crystal & symmetry & functional & Mg RMS displacement per axis at 0 K [Å] & Ti RMS displacement per axis at 0 K [Å] & N RMS displacement per axis at 0 K [Å] \\
\hline
triclinic Mg$_4$TiN$_4$ & #2 & r2SCAN & 0.050 & 0.036 & 0.054 \\